Q: What does optB88-vdW//r2SCAN+rVV10 give for HfCl4 adsorbed on a full inhibitor layer of bis(dimethylamino)dimethylsilane (bound by SiMe2(NMe2)2 + H* → SiC4H12N* + C2H7N; 3.1 per nm²) on a-Ta2O5 slab with 4.7 surface OH per nm² (1.27 nm² periodic slab model) (remark: not checked against measurements; one patch of a glass that a learned potential made; the slab has a lower form)?
A: The adsorption energy for molecular (undissociated) adsorption, negative if favourable is -0.59 eV.